compound  symmetry  theory  remark  highest phonon wavenumber at q = 0 (without LO–TO splitting) [1/cm]
ZrCoNiZn  F-43m  PET-OMat-S (machine-learned potential)  without LO-TO splitting  222